DFT results

compound	space group	case	theory	remark	result
Ga2Ag2Sc	#139	in the YAg2Ga2 lattice	revTPSS	-	electronic density of states near the Fermi level (within about 0.2 eV) 0.571 states/eV per atom
Nb2TiB4	#71	-	r2SCAN meta-GGA	-	electronic density of states near the Fermi level (within about 0.2 eV) 0.182 states/eV per atom
ZnSe	Fm-3m	+2% biaxial strain in the (001) plane	WC	-	electronic density of states near the Fermi level (within about 0.2 eV) 0.371 states/eV per atom; average Fermi velocity 4.653 10⁵ m/s
ordered Zn2Ga0.5Al0.5	#47	-	DFT-LDA	-	electronic density of states near the Fermi level (within about 0.2 eV) 0.285 states/eV per atom
RhSc2Mg3	#123	-	DFT-LDA	doubtful	electronic density of states near the Fermi level (within about 0.2 eV) 0.534 states/eV per atom
NiCoGeSi	#31	in the IrNiGeSi lattice	HSE06 hybrid DFT	doubtful	electronic density of states near the Fermi level (within about 0.2 eV) 0.138 states/eV per atom
TiTa2Si2C5	#156	(11-20) in-plane biaxial strain of -1.5%	r2SCAN meta-GGA	-	electronic density of states near the Fermi level (within about 0.2 eV) 0.257 states/eV per atom; strain energy per atom 6.977 meV atom⁻¹; mean in-plane stress σ∥ (positive = tensile) -6.036 GPa
GaInAsSb	#156	-	HSE06 hybrid DFT	-	electronic density of states near the Fermi level (within about 0.2 eV) 0.048 states/eV per atom
Mg2PtAg	Fm-3m	-	HSE06 hybrid DFT	-	electronic density of states near the Fermi level (within about 0.2 eV) 0.272 states/eV per atom; average Fermi velocity 12.31 10⁵ m/s
PtYGe	#186	-	BEEF-vdW	-	electronic density of states near the Fermi level (within about 0.2 eV) 0.534 states/eV per atom
GaCu2Rh	#123	-	DFT (PBEsol)	-	electronic density of states near the Fermi level (within about 0.2 eV) 0.228 states/eV per atom; average Fermi velocity 6.644 10⁵ m/s; VRH shear modulus G 78.65 GPa; polycrystalline Young's modulus (Hill) 207.1 GPa; stiffness matrix element C11 257.9 GPa; stiffness matrix element C12 180.4 GPa
Cu2Ca	#74	in the CaAu2 lattice	DFT (PBEsol)	-	electronic density of states near the Fermi level (within about 0.2 eV) 0.410 states/eV per atom